Computed values

Formula; Symmetry; Case; Method; Remark; Result
slab model of the orthorhombic Pbcn HfO2 (111) surface (free-standing, 3 cation layers); -; indexed on a 4.9 × 5.7 × 5.2 Å cell, bare; PBEsol on r²SCAN+rVV10 geometries; not checked against measurements; parent-crystal ΔE vs. bulk monoclinic (P21/c) 133.1 meV per cation
substitutional nitrogen impurity (N_O) in amorphous In-Ga-Zn-O of composition In:Ga:Zn = 1:4:1; -; charge +1, as N bonded to an O, with O bonded to Ga at 1.89 Å, Ga at 2.31 Å, and N bonded to Ga at 1.91 Å, Ga at 1.92 Å, Zn at 1.99 Å; r2SCAN; a learned potential made the glass; "r(O–N) 1.499 Å; highest harmonic wavenumber of the defect with the host atoms frozen 847 cm⁻¹; net Bader charge of that oxygen atom -0.88 e; net Bader charge of that nitrogen atom -0.93 e"
Na–Ba pair (neutral atoms, isolated); -; lowest electronic state found, head-on collision, by centre-of-mass energy; scalar-relativistic MP2; not checked against measurements; closest-approach distance at 3000 eV 0.3521 Å
gas-phase reaction Nb(nPr)F4 → NbF4 + nPr; -; -; ωB97M-V//PBE0-D3(BJ); not checked against measurements; "bond dissociation energy at 298 K (as an enthalpy) 215.0 kJ/mol; free energy change ΔG for the reaction at 298 K, 1 bar 158 kJ/mol; free energy change ΔG for the reaction at 500 K, 1 bar 118 kJ/mol; free energy change ΔG for the reaction at 700 K, 1 bar 77 kJ/mol"
AlN; P63mc; ordered alloy with P on 1 of 8 N sites, wurtzite structure, neutral Al8N7P cell of symmetry P3m1, in tension along [0001], other stresses relaxed; RPBE; -; "Cauchy stress at 1% tensile strain 2.72 GPa; Cauchy stress at 2.5% tensile strain 6.84 GPa; Cauchy stress at 5% tensile strain 13.5 GPa; Cauchy stress at 7.5% tensile strain 19.5 GPa; Cauchy stress at 8.8% tensile strain 22.0 GPa; Cauchy stress at 10% tensile strain 24.1 GPa"
adsorbate-free GaN(10-10) at an in-plane lattice strain of −3.0%; -; neutral Si atom on Ga's site, 1.24 nm² cell; rev-vdW-DF2//r²SCAN+rVV10; "r2SCAN+rVV10 missed its lab check; includes a rearrangement of the surface; the reference has a trapped carrier, so it depends on that one's depth"; "surface segregation energy from the 6th atomic layer, negative if favorable -0.04 eV; ΔE_seg from layer 6 to layer 2, negative when the atom prefers layer 2 -1.14 eV; E(layer 4) − E(layer 6) -0.33 eV"
SnS-type GeS monolayer; -; at +2% strain along the zigzag axis with the other axis held, uniform polarization reversal at fixed lattice; r2SCAN; not checked against measurements; polarization switching barrier 646.53 meV per 4-atom cell
layer of chlorine (7.1 atoms/nm²) sandwiched between two (110) surfaces of C11b-type MoSi2; -; listed from the bottom up, close-packed rows parallel; r2SCAN; an idealized interface; "average Bader charge of Cl atoms in the interlayer -0.68 e; nearest-neighbor Cl-Si distance (shortest) 2.33 Å; nearest-neighbor Cl-Mo distance (shortest) 2.53 Å"
the reaction SiHCl2* → SiHCl* + Cl* on W(110); -; -; r²SCAN+rVV10//rev-vdW-DF2; not checked against measurements; ΔE_rxn (species adsorbed separately) -1.17 eV
CH2OH(ads) → CHOH(ads) + H(ads) on Si-terminated C54-phase TiSi2(111); -; -; harmonic transition-state theory on RPBE//rev-vdW-DF2; -; "log10 of the rate constant of the forward reaction in s⁻¹ at 200 °C 5.2; log10 of the rate constant of the forward reaction in s⁻¹ at 300 °C 6.5; log10 of the rate constant of the forward reaction in s⁻¹ at 400 °C 7.5; base-10 logarithm of the per-site reverse rate constant in s⁻¹ at 300 °C and unit coverages 11.5"
amorphous InGaZnO4 of low density (4.75 g/cm³); -; "O atom (bonded to 3 In and 1 Ga; to 3 In without the defect; 2.45 Å from the defect) at an O vacancy (charge +2; the missing O was bonded to 1 In, 1 Ga and 1 Zn; nearest metals Ga at 2.1 Å, In at 2.5 Å, Zn at 2.5 Å, In at 3.3 Å and Ga at 3.4 Å)"; r2SCAN; "not checked against measurements; a learned potential made the glass; without the cell's charged background, about 0.2 eV higher per unit of positive charge; with the core hole its sign may differ"; "O 1s BE shift (initial state only) vs. mean O BE of the defect-free film 0.44 eV; defect-induced initial-state shift in the O 1s binding energy of the same atom 0.74 eV"
amorphous In-Ga-Zn-O (In:Ga:Zn = 2:1:2); -; "Zn atom (neighbours O at 1.98, 2.00 and 2.12 Å; H at 1.60 Å; nearest metal Ga at 2.85 Å; 1.6 Å from the defect) at an O vacancy holding one H (charge +1; as H on metal; the missing O was bonded to 2 In, 1 Ga and 1 Zn; nearest metals Zn at 1.9 Å, In at 2.2 Å, Ga at 2.4 Å, In at 2.6 Å and Zn at 3.1 Å)"; LAK on r²SCAN geometries; "such values missed their lab check; a learned potential made the glass"; "⁶⁷Zn NMR quadrupolar coupling parameter C_Q 28.4 MHz; electric field gradient asymmetry parameter 0.61"
single rhodium adatom on a bare GaN(10-10) surface; -; -; transition-state theory on HSE06//r²SCAN+rVV10 with r²SCAN+rVV10's prefactor; the same calculation in r2SCAN+rVV10 missed its lab check on barriers; "adatom hop rate per path along the second-easiest diffusion direction at 25 °C 0.00017 s⁻¹; adatom hop rate per path along the second-easiest diffusion direction at 100 °C 0.30 s⁻¹; adatom hop rate per path along the second-easiest diffusion direction at 250 °C 1500 s⁻¹; adatom hop rate per path along the second-easiest diffusion direction at 400 °C 170000 s⁻¹"
hafnon (hafnium(IV) silicate); -; Si-on-Hf antisite, charge 0, atom: O with 2 Si at 1.65 to 1.77 Å and 1 Hf at 2.16 Å, 1.8 Å from the defect; r2SCAN; -; "ground-state Bader charge of O -1.57 e; defect-induced change in the Bader charge on oxygen -0.09 e"
the gas-phase dissociation LaCl3(NCMe)⁺ → LaCl3 + MeCN⁺; -; NCMe: acetonitrile; ωB97M-V//ωB97X-D3(BJ); not checked against measurements; reaction energy for dissociation at 0 K 3.65 eV
vanadium metal (V); Im-3m; O hopping between interstitial positions; r2SCAN; "this method missed its lab check on diffusivities; run without spin, though r2SCAN would give the crystal moments"; "migration barrier for 3D diffusion without ZPE correction 1.30 eV; 3D migration energy barrier E_m with zero-point correction 1.27 eV"